Computed values

At the MACE-MPA-0 (machine-learned potential) level, the barium hafnium titanium oxide Ba3HfTi2O9 (Amm2, no. 38) (+2% uniaxial strain along [001]) shows an energy relative to the unstrained structure of 2.461 meV per atom and a uniaxial stress (tension positive) of 2.720 GPa.

At the optB88-vdW level, ordered Mg0.5Zn0.5O (R-3m, no. 166) (+1.5% uniaxial strain along [0001]) shows an energy relative to the unstrained structure of 1.992 meV per atom and a uniaxial stress (tension positive) of 4.583 GPa.

At the LDA level, Chevrel-type Mo6LuS8 (+2.4% biaxial strain in the (0001) plane, other dimensions held) shows an energy relative to the unstrained structure of 11.89 meV per atom and a direction-averaged in-plane stress σ_ip (positive for tension) of 4.548 GPa.

At the GGA-PBEsol level, BiK2SbO6 (R3, no. 146) (-3% biaxial strain in the (10-10) plane) shows an energy relative to the unstrained structure of 9.674 meV per atom and a direction-averaged in-plane stress σ_ip (positive for tension) of -3.174 GPa.

According to PET-OMat-S (machine-learned potential), the lithium manganese iron oxide Li2MnFeO4 (P2, no. 3) (-1% biaxial strain in the (001) plane) has an energy relative to the unstrained structure of 1.195 meV per atom and a direction-averaged in-plane stress σ_ip (positive for tension) of -2.065 GPa.

At the Tersoff (force field) level, alpha-quartz SiO2 (P3221) (+0.5% biaxial strain in the (0001) plane) shows an energy relative to the unstrained structure of 0.218 meV per atom and a direction-averaged in-plane stress σ_ip (positive for tension) of 0.507 GPa.

According to rigid-ion Morse (force field), the barium strontium titanium oxide BaSrTi2O6 (P4mm, no. 99) (-1.5% biaxial strain in the (001) plane) (remark: doubtful) has an energy relative to the unstrained structure of 4.257 meV per atom and a direction-averaged in-plane stress σ_ip (positive for tension) of -3.747 GPa.

At the MACE-MPA-0+D3(BJ) (machine-learned potential) level, ordered Zr0.5Hf0.5O2 (P2_1/c, no. 14) (-2.25% uniaxial strain along [001], other dimensions held) shows an energy relative to the unstrained structure of 6.445 meV per atom and a uniaxial stress (tension positive) of -7.147 GPa.